Computed values

[DFT (PBE)] FeSi-type RuSi (001) surface (space group P2_13), thickness t = 7.1 Å: E_surf = 2.10 J m-2
[WC] rhombohedral Ba2P (10-11) surface (space group R-3m), thickness t = 15.6 Å (remark: doubtful: it includes the strain energy of another functional's geometry): E_surf = 0.39 J m-2